compound	case	functional	remark	energy change on adsorption of the intact molecule (negative if bound) [eV]
methylated a-SiO2 representing SiOCH, with surface densities of 2.8 nm⁻² for Si-CH3 and 1.4 nm⁻² for OH	C6H6 adsorbed, 1.45 nm² cell	r²SCAN+rVV10	not checked against measurements; one patch of a glass that a learned potential made; the slab may have a lower form	-0.58